{"compound": "thermal ALD of CuAl2 on Al-terminated θ-CuAl2(001) from [Cu(Me-amd)]2, then AlH3(N(CH3)3)", "system": "doses: 10 Pa for 2 s then 100 Pa for 10 s, with 5 s purges, Me-amd: N,N'-dimethylacetamidinate", "method": "a mean-field microkinetic model on rev-vdW-DF2 (worse than guessing on published processes)", "remark": "this model missed its lab check; growth from the precursor alone may be false; the precursor already loosens a ligand as it lands; the model has no sink for the precursor's carbon, so any that stays limits growth; saturation is unsure, as dense layers rebuild the surface; the cycles deposit an excess of the co-reactant's metal, with solid C favoured; the co-reactant alone keeps depositing its own metal; not yet steady", "net Cu loading per cycle at T = 200 °C [atoms/nm²]": 0.00}
{"compound": "amorphous multicomponent oxide with In, Ga and Zn cations in a mole ratio of 5:1:6", "system": "Zn atom (bonded to 4 O; 3.15 Å from the defect) at an O vacancy holding one H (charge -1; as H on metal; the missing O was bonded to 3 In and 1 Zn; nearest metals Zn at 1.7 Å, In at 1.9 Å, In at 2.7 Å, Zn at 3.1 Å and In at 3.2 Å)", "method": "r2SCAN meta-GGA", "remark": "not checked against measurements; a learned potential made the glass; metals trap two of the electrons, and in HSE06 such forms are almost never as stable as charge +1; without the cell's charged background, about 0.2 eV higher per unit of positive charge; with the core hole its sign may differ", "initial-state Zn 1s binding energy relative to the average for zinc in the defect-free film [eV]": 0.04, "Zn 1s BE shift (initial state only, same atom, defective minus pristine) [eV]": -0.03}
{"compound": "alpha-quartz SiO2", "space_group": "P3221", "system": "K–C defect pair (K_i–C_O), in its lowest form at each charge", "method": "HSE06 hybrid DFT", "remark": "not checked against measurements", "defect relaxation volume in charge state -1 at EF = E_VBM [Å³]": 25.4, "relaxation volume for q = -1, EF at the CBM [Å³]": 8.5, "rate of change of the formation energy with equibiaxial tensile strain in (001), charge -1, Fermi level at the top of the valence band [meV/%]": -104, "rate of change of the formation energy with uniaxial-stress tensile strain along [100], q = -1, Fermi energy at the valence band edge, lowest value over orientations [meV/%]": -72, "strain coefficient of the formation energy (tension positive) for uniaxial loading along [100] with free lateral relaxation, most positive over orientations, charge -1, Fermi level at EV [meV/%]": -27}
{"compound": "amorphous Si2N2O with 1.7 NH2, 3.4 OH and 3.4 NH per nm², after adsorbing 3.4 HCl per nm²", "system": "removal of one surface atom as NH3(g), 1.18 nm² cell", "method": "r2SCAN+rVV10", "remark": "not checked against measurements; a rebuilt layer, which a real surface needn't reach; an upper bound; one patch of a glass that a learned potential made; the starting surface has a lower form", "lowest-energy removal cost among the sites examined, any ligands taken off the surface [eV]": 1.29}
{"compound": "Ge DB backed by three Ge atoms near the Ge(001)/SiO2 interface", "system": "0.7 Å into the Ge from interface 1", "method": "HSE06 hybrid DFT", "remark": "one site in one model; one charge is only metastable; this method failed its lab check on Si and SiC", "vertical trap level ET − EV(Ge) for charge +1 → 0 [eV]": -0.07, "Franck-Condon shift in the final state of the +1 → 0 charge transition [eV]": 0.36, "configuration-coordinate difference ΔQ between the +1 and 0 charge states [amu^½ Å]": 4.5}
{"compound": "β-Ga2O3", "space_group": "C2/m", "system": "Fe–Ca defect pair (Fe_Ga–Ca_Ga), charge -1, spin 5/2, on the Ga site with 6 O at a mean 2.00 Å and the Ga site with 6 O at a mean 2.00 Å, about C1 symmetry, nucleus: O with 2 Ga at 1.82 to 1.92 Å and 1 Fe at 1.98 Å, 1.98 Å from the atom with the most spin", "method": "r2SCAN on HSE06 geometries", "remark": "the sign means little, as η is near 1", "¹⁷O NQCC [MHz]": 3.93}
{"compound": "Mg3CdTe4", "space_group": "P-43m", "system": "Br-for-Te substitution (Br_Te), an ordered alloy", "method": "r2SCAN+rVV10", "remark": "this charge state isn't settled", "nearest-neighbour Br–Mg distance, charge state 0 [Å]": 2.69, "Br off-site displacement, q = 0 [Å]": 0.69}
{"compound": "amorphous multicomponent oxide with In, Ga and Zn cations in a mole ratio of 3:1:1", "system": "O atom (bonded to 1 In, 1 Ga and 2 Zn; 3.40 Å from the defect) at an O vacancy with one H 2.8 Å away (charge -1; as H on metal; the missing O was bonded to 3 In; the metals nearest to the vacant site are In at 1.6 Å, In at 1.8 Å, In at 2.3 Å, In at 3.2 Å and Ga at 3.6 Å)", "method": "r2SCAN meta-GGA", "remark": "not checked against measurements; a learned potential made the glass; it may ionize in a larger cell; metals trap two of the electrons, and in HSE06 such forms are almost never as stable as charge +1; without the cell's charged background, about 0.2 eV higher per unit of positive charge; with the core hole its sign may differ", "initial-state O 1s binding energy relative to the average for oxygen in the defect-free film [eV]": 0.33, "O 1s BE shift (initial state only, same atom, defective minus pristine) [eV]": -0.07}
{"compound": "Ru deposited on Ru(10-15) by thermal ALD, precursor Ru(dmpd)2, first co-reactant O3, second co-reactant H2", "system": "doses: 10 Pa for 2 s then 100 Pa for 10 s then 100 Pa for 10 s, with 5 s purges, dmpd: 2,4-dimethylpentadienyl", "method": "a mean-field microkinetic model on optB88-vdW//rev-vdW-DF2 (worse than guessing on published processes)", "remark": "this model missed its lab check; every site acts as a step edge in the model; the precursor already loosens a ligand as it lands; the model has no sink for the precursor's carbon, so any that stays limits growth; the window has gaps", "low-temperature edge of the ALD window for temperatures scanned from 50 to 400 °C [°C]": 50}
{"compound": "tetragonal BaTiO3", "system": "vanadium-for-Ti substitution, with the pure elements as reservoirs", "method": "rev-vdW-DF2 with HSE06 band edges", "remark": "the perfect host is probably unstable at 0 K; not checked against measurements", "midgap formation energy [eV]": 1.52, "defect charge state q (EF at midgap) [e]": 1}
{"compound": "Si(111) with 100% of its topmost atoms present as Si–H (one H each)", "system": "band of the antisymmetric deformation of CH3 bonded to N (mixed with the umbrella of CH3 bonded to N; the lower in wavenumber of 2 such; 3 modes per cell) at the reacting site after the step Si-H* + Hf(NEtMe)4 → Si-Hf(NEtMe)3* + HNEtMe, 1.2 nm² cell", "method": "rev-vdW-DF2", "remark": "not checked against measurements; the product may have lower forms", "IR intensity per cell from the dynamic dipole normal to the surface [km/mol]": 4.8}
{"compound": "Si-O scission of Si(CH2CH2CF3)(OH)2-OSiH3 by H2O in pure water, modelling a low-k film or a silane-derived monolayer", "system": "3 further explicit waters, in pure water, associative path", "method": "LC-ωPBE-D3(BJ)/SMD//B3LYP-D4", "remark": "this method missed its lab check; the change with temperature is unreliable", "log10 of the Eyring rate constant per bond (s⁻¹) in pure water at 80 °C": -4.3, "log10 of the Eyring rate constant per bond (s⁻¹) in pure water at 160 °C": -3.1}
{"compound": "amorphous GeSe", "system": "one H2O molecule, at one cell's lowest site, centred 1.11 Å from the nearest atom of the undisturbed glass, closest contact O to Ge 2.00 Å, at rest", "method": "r2SCAN+rVV10", "remark": "a learned potential made the glass", "7th highest guest harmonic frequency in the frozen-host approximation [1/cm]": 330, "8th highest guest harmonic frequency in the frozen-host approximation [1/cm]": 210, "9th highest guest harmonic frequency in the frozen-host approximation [1/cm]": 180}
{"compound": "BP", "space_group": "F-43m", "system": "interstitial Na at the coherent twin boundary on (111), a rotation twin, charge +1", "method": "HSE06 on r2SCAN geometries (VASP)", "remark": "not checked against measurements; uncertain by about 0.005 eV from the potential step across the fault", "minimum segregation energy over sites in the planar fault, for the side of the polar fault on which the defect has the lower energy, negative if bound to the fault [eV]": -0.981}
{"compound": "gaseous LaCl2(OtBu)", "system": "name: (tert-butoxo)dichlorolanthanum", "method": "G0W0@ωB97X-D3(BJ)//ωB97X-D3(BJ)", "remark": "not checked against measurements", "ionisation energy of occupied level 1, counted from the highest, degenerate levels grouped [eV]": 10.2, "ionisation energy of occupied level 2, counted from the highest, degenerate levels grouped [eV]": 11.0, "ionisation energy of occupied level 3, counted from the highest, degenerate levels grouped [eV]": 11.2, "ionisation energy of occupied level 4, counted from the highest, degenerate levels grouped [eV]": 11.5, "ionisation energy of occupied level 5, counted from the highest, degenerate levels grouped [eV]": 11.7, "ionisation energy of occupied level 6, counted from the highest, degenerate levels grouped [eV]": 12.7}
{"compound": "alpha-Al2O3", "space_group": "R-3c", "system": "C on O's site next to interstitial Cu, charge +1, spin 1, about C1 symmetry, nucleus: Al with 5 O at 1.84 to 2.04 Å and 1 C at 2.02 Å, 2.02 Å from the atom with the most spin", "method": "r2SCAN on HSE06 geometries", "²⁷Al CQ [MHz]": -9.00, "spin-up minus spin-down electron count in the atom's Voronoi cell [electrons]": 0.025}